Relaxed structures from a DFT study of these cases:
- the reaction CuCl2(NH3)* + NH3(g) → CuCl2(NH3)2* at a top Cu atom (originally bonded to 3 O) on bare CuO(111)
- the reaction CuCl2(NH3)2* + 2 H* (on O) → Cu vacancy holding 2 H + CuCl2(NH3)2(g) at a top Cu atom (originally bonded to 3 O) on bare CuO(111)
- the reaction Cu* + 2 HCl(g) + 2 NH3(g) → Cu vacancy holding 2 H + CuCl2(NH3)2(g) at a top Cu atom (originally bonded to 3 O) on bare CuO(111)
- the etch reaction CuO(s) + 2 HCl(g) + 2 NH3(g) → CuCl2(NH3)2(g) + H2O(g) of bulk CuO (P21/c)
- a top Cu atom (originally bonded to 3 O) carrying 2 Cl and 1 NH3 (the surface has 2 H on its O atoms) on bare CuO(111)
- a top Cu atom (originally bonded to 3 O) carrying 2 Cl and 2 NH3 (the surface has 2 H on its O atoms) on bare CuO(111)

They can include metastable forms and reference structures, such as a clean host or a free molecule. Learned potentials proposed many of the starting structures, and made any amorphous part.

A slab (Cl2Cu64H8N2O64), relaxed in r2SCAN+rVV10 with the first 32 atoms held:
140
Lattice="11.4928 0 0 -4.6043 12.0532 0 0 0 27.5" pbc="T T F"
O -0.957 4.084 6
O 1.908 4.104 6.036
O 4.789 4.084 6
O 7.654 4.104 6.036
O -3.258 10.11 6.002
O -0.391 10.13 6.024
O 2.489 10.11 6.002
O 5.355 10.13 6.024
Cu 0.477 5.282 6.406
Cu 3.379 5.284 6.414
Cu 6.224 5.282 6.406
Cu 9.125 5.284 6.414
Cu -1.823 11.306 6.404
Cu 1.077 11.31 6.412
Cu 3.924 11.306 6.404
Cu 6.823 11.31 6.412
Cu 1.653 2.388 6.542
Cu 4.533 2.367 6.522
Cu 7.399 2.388 6.542
Cu 10.28 2.367 6.522
Cu -0.644 8.418 6.542
Cu 2.236 8.392 6.523
Cu 5.103 8.418 6.542
Cu 7.982 8.392 6.523
O 1.373 0.529 6.86
O 4.236 0.52 6.859
O 7.12 0.529 6.86
O 9.982 0.52 6.859
O 1.934 6.548 6.859
O 7.68 6.548 6.859
O -0.93 6.558 6.861
O 4.816 6.558 6.861
O 4.568 2.577 8.447
O 10.32 2.587 8.44
O 2.292 8.605 8.441
O 8.048 8.612 8.437
O 1.675 2.566 8.466
O 7.421 2.564 8.462
O -0.605 8.582 8.466
O 5.149 8.582 8.465
Cu 1.393 0.713 8.821
Cu 4.255 0.728 8.822
Cu 7.134 0.709 8.805
Cu 10.01 0.743 8.804
Cu -0.88 6.745 8.838
Cu 4.863 6.749 8.835
Cu 1.99 6.784 8.832
Cu 7.739 6.784 8.822
Cu 0.266 3.794 8.891
Cu 3.113 3.773 8.87
Cu 6.008 3.791 8.884
Cu 8.858 3.774 8.859
Cu -2.012 9.804 8.922
Cu 0.824 9.779 8.892
Cu 3.732 9.796 8.894
Cu 6.584 9.785 8.88
O 7.444 4.978 9.346
O -1.196 4.949 9.362
O 1.701 4.982 9.363
O 4.553 4.954 9.361
O 2.27 10.949 9.358
O -3.475 10.964 9.373
O -0.583 10.973 9.417
O 5.162 10.979 9.355
O 1.414 1.041 10.735
O 4.259 0.997 10.75
O 7.154 1.036 10.707
O 10.011 1.004 10.731
O -0.78 7.046 10.771
O 7.814 7.043 10.761
O 2.052 7.06 10.792
O 4.947 7.072 10.766
Cu -0.048 2.185 11.203
Cu 2.849 2.213 11.223
Cu 5.689 2.195 11.176
Cu 8.589 2.207 11.204
Cu -1.147 5.241 11.275
Cu 1.734 5.239 11.294
Cu 7.474 5.226 11.278
Cu 4.607 5.268 11.275
Cu -2.23 8.247 11.252
Cu 3.491 8.236 11.296
Cu 6.407 8.248 11.29
Cu 0.635 8.277 11.281
Cu 5.194 11.236 11.279
Cu -3.391 11.283 11.287
Cu 2.308 11.285 11.252
Cu -0.526 11.224 11.382
O 4.281 3.42 11.649
O 1.383 3.401 11.675
O 7.125 3.384 11.659
O 10.024 3.39 11.657
O 7.852 9.451 11.724
O -0.797 9.397 11.779
O 4.93 9.411 11.78
O 2.084 9.456 11.811
O 2.33 11.658 13.147
O -1.145 5.373 13.247
O 7.485 5.415 13.243
O -3.31 11.54 13.206
O 5.27 11.577 13.164
O -0.369 11.704 13.21
O 4.629 5.447 13.252
O 1.785 5.459 13.266
H -1.016 8.593 13.527
Cu 10.109 3.529 13.586
Cu 1.524 3.603 13.593
Cu 4.404 3.6 13.58
Cu 7.195 3.588 13.596
Cu 8.931 6.657 13.644
Cu -0.13 0.711 13.722
Cu 2.741 0.738 13.686
Cu 8.447 0.746 13.651
Cu 5.587 0.801 13.702
Cu 0.291 6.602 13.658
Cu 3.252 6.701 13.715
Cu 6.058 6.711 13.691
Cu 5.084 9.716 13.702
Cu 7.769 9.681 13.659
Cu 1.954 9.837 13.693
O 7.534 7.84 13.974
O 1.318 1.901 14.146
O -1.099 7.81 14.113
O 4.226 1.924 14.23
O 7.015 1.884 14.24
O 9.919 1.855 14.241
O 1.734 7.901 14.174
O 4.649 7.916 14.177
H 1.618 8.051 15.126
Cl 6.558 10.277 15.556
Cl 1.724 10.377 15.849
H 9.444 0.974 16.04
H 4.423 8.271 15.979
H 7.861 0.893 16.392
Cu 4.157 10.623 16.551
N 8.769 0.514 16.661
N 4.311 8.713 16.913
H 3.502 8.311 17.373
H 5.138 8.473 17.45
H 8.963 0.84 17.602
